When Al on Ga's site next to a vacancy of O in β-Ga2O3 in C2/m (on the Ga site with 6 O neighbours at a mean 2.00 Å and the O site with 4 Ga neighbours at a mean 2.01 Å, net spin 0 μB at charge +2 and 1 μB at charge +1, in a metastable form at charge +1) is calculated with HISS (remark: one charge is never the lowest (negative U); it has rearranged away from the named sites; the pair isn't bound at some charges; the host also self-traps holes; such values missed their lab check), the 0 K emission peak width (FWHM) for capture of a VBM hole by the +1 charge state is 0.56 eV. When Sb substituting for Al at the core of the Sb-core 90° Shockley partial of AlSb in #216 (Burgers vector 1/6⟨112⟩, line along ⟨110⟩, glide plane (111), core structure: glide set, with the double-period reconstruction, one defect per 17.5 Å of line) is calculated with HSE06 on r²SCAN geometries (remark: not checked against measurements), the stable q (core site, EF − EV = Eg/2) is -2 e, the ground-state charge of the defect in bulk material away from the dislocation, EF at the middle of the band gap is 1 e, the bulk defect level (+2/+1) above Ev is 0.52 eV, the bulk defect level (+1/0) above Ev is 0.91 eV and the bulk defect level (0/-2) above Ev is 1.73 eV. We ran ωB97X-D3(BJ) on the gas-phase protolysis WH(NH2)Cp2 + NH3 → W(NH2)2Cp2 + H2 and found that its W–H interatomic distance for the bond that reacts in the first reactant is 1.70 Å, its BO_Mayer(W–H) of the reacting bond in reactant 1 is 0.89, its Hirshfeld partial charge on the W atom of the first reactant is 0.31 e, its R_H–N (reacting bond in reactant 2) is 1.01 Å and its Mayer's bond order for the reacting hydrogen-nitrogen bond in the second-listed reactant is 1.00. We ran r²SCAN+rVV10 on an unsaturated bond on a Ga atom bonded to three N atoms, close to the interface of SiO2 on the polar faces of GaN (0.7 Å into the GaN from interface 1, the Ga face, (0001), of GaN against SiO2, total charge 0, reaction: among the atoms of Ga• + H2S, a step that breaks Ga-O, Ga-O and S-H and forms Ga-H and Ga-S) (remark: one path at one site in one model; a more direct path may be much lower; the top is that of the reactants' approach, before the bond breaks; not checked against measurements) and found that its activation barrier in the forward direction is 0.58 eV and its reverse reaction barrier is 1.70 eV. We ran ωB97X-D3(BJ) on the homogeneous gas reaction in which HfI4 and BCl3 swap ligands to yield HfClI3 and BCl2I and found that its newly formed Hf–Cl bond distance in product 1 is 2.31 Å, its first-product Mayer bond order for the newly created Hf–Cl bond is 1.20, its partial atomic charge (Hirshfeld) on Hf in product 1 is 0.45 e, its newly formed B–I bond distance in product 2 is 2.11 Å, its Mayer bond order of the new B-I bond in the second product is 1.32 and its Hirshfeld charge on B in the second product is 0.11 e. When the Te PKA in Sb2Te3 (tetradymite structure, 3 bonded Sb neighbours, 140-atom simulation cell, 0 K, lattice from r2SCAN+rVV10, PKA velocity along [-0.48 1 -0.52 -0.01], misaligned 46° from the nearest bond direction, straight-line closest approach 0.2 Å to the Te atom 4.3 Å downstream, single MD trajectory after a 14.3 eV recoil) is calculated with r²SCAN molecular dynamics, the time at which the potential energy reaches its maximum is 209.2 fs, the PKA displacement at the potential energy maximum is 3.66 Å, the Sb–Sb distance of closest approach in the simulation cell is 3.30 Å, the minimum Sb–Te distance reached in the cell is 2.37 Å and the Te–Te distance of closest approach in the simulation cell is 2.18 Å. When a N substitutional on O in bixbyite Sc2O3 (overall spin moment 2 μB when the defect charge is +3, 1 μB when it is +2) is calculated with r²SCAN (remark: one charge is never the lowest (negative U); such energies were too low in their lab check), the vertical photoluminescence energy for electron capture at charge +3 is 2.78 eV and the vertical photoionization energy for hole emission from charge state +3 is 1.65 eV. We ran HSE06 on r²SCAN geometries on an O atom (bonded to 1 Ga and 2 Zn; 3.74 Å from the defect) at an O vacancy holding one H (charge +1; as H on metal; the missing O was bonded to 2 In and 1 Ga; nearest metals In at 1.9 Å, In at 2.1 Å, Ga at 2.7 Å, Ga at 3.1 Å and Ga at 3.4 Å) in amorphous 3:2:1 indium-gallium-zinc oxide (remark: such values missed their lab check; a learned potential made the glass) and found that its ¹⁷O quadrupolar coupling constant C_Q is 5.73 MHz. We ran HISS on a Ga vacancy in GaP (overall spin moment 2 μB when the defect charge is -1, 1 μB when it is -2) (remark: the carrier changes its orbital on the way; such barriers missed their lab check, and real ones can be far lower) and found that its Marcus-theory energy barrier to electron capture, initial charge -1 is 1.00 eV and its Eb (Marcus), hole capture, q = -2 is 0.44 eV. We ran HSE06 ΔSCF on r²SCAN geometries on an O atom (neighbours Ga at 1.87 Å (which has 4 O), Zn at 1.90 Å (3 O), Zn at 1.97 Å (4 O), Zn at 2.15 Å (4 O); 2.75 Å from the defect) at an O vacancy (charge +2; the missing O was bonded to 4 Zn; nearest metals Zn at 2.3 Å, Zn at 2.5 Å, Zn at 2.7 Å, Zn at 2.7 Å and Ga at 3.3 Å) in amorphous Ga-Zn oxide (Ga:Zn = 1:1) (remark: not checked against measurements; a learned potential made the glass; without the cell's charged background, about 0.2 eV higher per unit of positive charge) and found that its ΔBE(O 1s) relative to the O mean in the defect-free film is 0.67 eV. We ran ωB97M-V//ωB97X-D3(BJ) on the gas-phase dissociation VCl3(NHtBu)⁺ → VCl2(NHtBu) + Cl⁺ (remark: not checked against measurements; the double hybrid and the other functionals disagree; the ion is at best metastable) and found that its ΔE_diss(0 K) is 7.53 eV. We ran PBEsol on monoclinic (P21/c) ZrO2 with Al on 12.5% of the cation sites and compensating vacancies on 3.12% of the O sites, with the dopants clustered on neighbouring sites (stress-free, Zr28Al4O62 cell) (remark: not checked against measurements) and found that its energy difference from the polar Pca2_1 phase, E − E(Pca2_1) is -39.4 meV per formula unit.